First-principles data

| Formula | Space group | Theory | Field gradient Vzz (In) [×10²¹ V/m²] | Field gradient's asymmetry (In) | Quadrupole coupling size (In) [MHz] | Highest NQR line (In) [MHz] | Field gradient Vzz (Ge) [×10²¹ V/m²] | Field gradient's asymmetry (Ge) |
|---|---|---|---|---|---|---|---|---|
| GeIn3La3Rh2 | #189 | r²SCAN | -16.1 | 0.51 | 301 | 49.2 | 3.84 | 0.00 |